DFT results

At the rev-vdW-DF2 level, a two-dimensional (2D) nanosheet of molybdenum(IV) telluride (MoTe2) (parallel-stacked bilayer, Te on top of Te) shows a VBM depth below vacuum of 5.1 eV. At the GGA-PBEsol level, CoAgCu2 in I4/mmm (remark: not the ground state) shows an E_f of 0.3 eV atom⁻¹. At the GGA-PBE level, YAl2Si2 in P-3m1 shows an electronic DOS in a window of about ±0.4 eV centered on the Fermi energy of 0.305 states/eV per atom. At the GGA-PBEsol level, MgLa2O4 in I4/mmm shows an electron effective mass m* of 0.55 mₑ.